Simulation summary

1. Fe-Co compound FeCo$_3$ (P-3m1): LDA density of states within about 0.4 eV of the Fermi energy 1.383 states/eV per atom, electron spin polarization in an energy window around E$_F$ -4.26 %, largest local magnetic moment (spin contribution) 1.493 Bohr magnetons
2. uranium rhenium oxide UReO$_6$ (P4/mmm): MACE-MPA-0 (machine-learned potential) mixing enthalpy with respect to Pm-3m UO$_3$ and Pm-3m ReO$_3$ 82.95 meV/atom
3. Co-In compound CoIn$_5$ (I4/mcm), (100) face, 3.5 Å film: HSE06 electron spin polarization in an energy window around E$_F$ 56.13 %, largest local magnetic moment (spin contribution) 1.601 Bohr magnetons
4. Ir-Ni compound IrNi (I4$_1$/amd): r2SCAN V/N 12.4 Å3/atom
5. Au-Cu compound Au$_5$Cu$_2$ (C2/c): EAM (force field) V/N 15.0 Å3/atom
6. Ca-Nb-Ir-Al compound CaNbIr$_2$Al (I-4m2), (100) face, 4.1 Å film: r2SCAN density of states within about 0.2 eV of the Fermi energy 0.739 states/eV per atom
7. Ge2 Pb1 S1 Sn2 Te4 (P1): SOGGA onset of the high-absorption region (α ≥ 10/μm) 0.978 eV, power reflection coefficient at 589 nm 63.24 %, refractive index at 589 nm 4.174, k at 589 nm 4.319, refractive index at 193 nm 1.135, k at 193 nm 1.839
8. Sr$_2$CuO$_2$Cl$_2$ (strontium copper oxychloride) (I4/mmm), neutral oxygen vacancy (VO), 35-atom cell: optPBE-vdW density of states within about 0.4 eV of the Fermi energy 0.103 states/eV per atom
9. Ti-Ta-W-Ru compound TiTaWRu (P4mm): PET-MAD-S 1.6 (machine-learned potential) wavenumber of the lowest-lying optical phonon at the Brillouin zone centre (negative if imaginary) 124.6 cm⁻¹
10. TaCo (P63/mmc), (10-10) surface, 12.9 Å film: PBEsol density of states within about 0.2 eV of the Fermi energy 1.290 states/eV per atom
11. FeCo2Pt (P4mm): PBEsol V/N 12.0 Å3/atom
12. Pd-Ni compound PdNi, thin film exposing the (11-20) face, about 8 Å thick, with Ru for the outermost Pd: HSE06 density of states within about 0.2 eV of the Fermi energy 0.252 states/eV per atom, electron spin polarization in an energy window around E$_F$ -24.28 %, largest local magnetic moment (spin contribution) 2.248 Bohr magnetons
13. lithium barium phosphide LiBaP (P-6m2), strontium-on-barium substitution (SrBa), 1 in 8: r2SCAN+rVV10 energy of substitution 0.09 eV
14. Al1 Fe2 Hf2 In1 Ir1 Rh1 (I2$_1$2$_1$2$_1$): r2SCAN ρ 12.42 g cm⁻³, avg. NN distance r$_{NN}$ 2.665 angstrom, a 6.238 angstrom, b lattice parameter 6.239 angstrom, unit-cell parameter c 12.45 angstrom, average bond length from Al to its 8 closest atoms 2.653 angstrom
15. Pd-In compound Pd$_2$In (Pnma): r2SCAN a 5.654 angstrom, b lattice parameter 4.238 angstrom, unit-cell parameter c 8.273 angstrom
16. Sr3Ca3As4P2 (P-62m), neutral As-on-P antisite, 36-atom cell, from the pure elements: PET-OMat-S (machine-learned potential) E$_{form}$ 0.01 eV
17. scandium indium telluride Sc$_3$In$_2$Te$_6$ (C2/m), (110) face, 11.9 Å film: LDA ionization energy 4.97 eV
18. Ti2MnIn (P4/mmm): r2SCAN density of states within about 0.2 eV of the Fermi energy 0.416 states/eV per atom, mean magnitude of the group velocity on the Fermi surface 2.594 10⁵ m/s
19. Ba-Sr-Pd-Au compound BaSr$_3$Pd$_2$Au (R3m): r2SCAN ρ 6.161 g cm⁻³, avg. NN distance r$_{NN}$ 3.246 angstrom, a 5.320 angstrom, unit-cell parameter c 26.72 angstrom, average bond length from Sr to its 5 closest atoms 3.266 angstrom, average bond length from Ba to its 5 closest atoms 3.318 angstrom
20. Sr-Pt-Sn compound Sr$_2$Pt$_2$Sn (C2/c), (100) face, 9.8 Å film: rev-vdW-DF2 (remark: doubtful: it includes the strain energy of another functional's geometry) surface energy 0.91 J/m2
21. Au4GaSnSb2 (I4/mmm), (100) surface, 11.2 Å film: LDA WF 4.82 eV
22. In2Al3P3As2 (Cm), (010) surface, 6.1 Å film: r2SCAN electron affinity 4.79 eV
23. V6PdAl (Pm-3), neutral V vacancy, 32-atom cell: r2SCAN+D3(BJ) density of states within about 0.4 eV of the Fermi energy 1.168 states/eV per atom
24. PtAu (Cmmm), (100) surface, 5.6 Å film: PET-MAD-S 1.6 (machine-learned potential) surface energy 1.93 J/m2